Calculated properties

1. non-crystalline Ge0.23Sb0.08Te0.2Se0.49: r²SCAN with HSE06's shift (remark: a learned potential made the glass) refractive index at 1550 nm 2.990
2. amorphous Ga27Ge11Se62: r²SCAN with HSE06's shift (remark: a learned potential made the glass) refractive index at 1550 nm 2.557
3. non-crystalline Sb0.4Te0.12Se0.48: r²SCAN with HSE06's shift (remark: a learned potential made the glass) refractive index at 1550 nm 3.587
4. non-crystalline As0.44Se0.56: r²SCAN with HSE06's shift (remark: a learned potential made the glass) refractive index at 1550 nm 2.856
5. non-crystalline Ge0.41Te0.29Se0.3: r²SCAN with HSE06's shift (remark: a learned potential made the glass) refractive index at 1550 nm 3.825
6. non-crystalline Ge–As–Te (40 at.% Ge, 10 at.% As and 50 at.% Te): r²SCAN with HSE06's shift (remark: a learned potential made the glass) refractive index at 1550 nm 4.699
7. amorphous Sb37P15Se26S22: r²SCAN with HSE06's shift (remark: a learned potential made the glass) refractive index at 1550 nm 3.364
8. non-crystalline Ge0.44Sb0.25Se0.31: r²SCAN with HSE06's shift (remark: a learned potential made the glass) refractive index at 1550 nm 4.475
9. non-crystalline Ge0.05Sb0.48Se0.47: r²SCAN with HSE06's shift (remark: a learned potential made the glass) refractive index at 1550 nm 3.795
10. non-crystalline Ge0.4As0.1Te0.43S0.07: r²SCAN with HSE06's shift (remark: a learned potential made the glass) refractive index at 1550 nm 4.129
11. non-crystalline Ge0.21Te0.35S0.44: r²SCAN with HSE06's shift (remark: a learned potential made the glass) refractive index at 1550 nm 2.888
12. non-crystalline Ga0.24Ge0.36Se0.33S0.07: r²SCAN with HSE06's shift (remark: a learned potential made the glass) refractive index at 1550 nm 3.457